Simulation summary

We ran HSE06 hybrid DFT on SiGeSe4O12 in P-1 (remark: doubtful: it includes the strain energy of another functional's geometry) and found that its energy of mixing from GeSe2O6 and SiSe2O6 in the P21/c structure is 1.429 meV/atom.